Within rev-vdW-DF2, AuSeTl (space group P4/nmm, no. 129) (remark: without LO-TO splitting) is found to have a highest Γ-point phonon frequency of 134 cm-1.
Within MACE-MPA-0 (machine-learned potential), Co4Fe3Pd3 (space group P3m1, no. 156) (remark: without LO-TO splitting) is found to have a highest Γ-point phonon frequency of 260 cm-1.
Co2Ta (space group Fd-3m, no. 227) was studied in LDA (remark: doubtful; without LO-TO splitting), where its highest Γ-point phonon frequency equals 384 cm-1.
Within MACE-MPA-0 (machine-learned potential), Ge2Pt3SiZr3 (space group P-62m, no. 189) (remark: without LO-TO splitting) is found to have a highest Γ-point phonon frequency of 272 cm-1.
Al3AsB4N6 (space group R3m, no. 160) was studied in PET-MAD-S 1.6 (machine-learned potential) (remark: without LO-TO splitting), where its highest Γ-point phonon frequency equals 1230 cm-1.
Within SevenNet-l3i5 (machine-learned potential), Mo2TiCrN4 (space group Imma) (remark: without LO-TO splitting) is found to have a highest Γ-point phonon frequency of 482 cm-1.
Within PET-OMat-S (machine-learned potential), Al4As4InN (space group R3m, no. 160) (remark: without LO-TO splitting) is found to have a highest Γ-point phonon frequency of 678 cm-1.
Within PET-MAD-S 1.6 (machine-learned potential), As2HgSn (space group Cm, no. 8) (remark: without LO-TO splitting) is found to have a highest Γ-point phonon frequency of 225 cm-1.